At the SevenNet-l3i5 (machine-learned potential) level, Zr<sub>4</sub>CN [Cmmm, no. 65] shows a formation energy of -0.9 eV/atom. According to LDA, KBa4Sb3O [Fmmm] has a calculated widest gap near the Fermi level of 0.960 eV and a calculated gap between filled and empty levels of 0.960 eV. According to r²SCAN, a (100) surface slab of RuCoGeSi (about 14 Å thick (on the ordered crystal's own axes), with Pb for the outermost Ge) (remark: doubtful) has a work function of 3.9 eV. According to PBEsol, a (11-20)-oriented In<sub>2</sub>PSb surface [R3m, no. 160] (8.8 Å film) has a calculated band gap of 0.9 eV.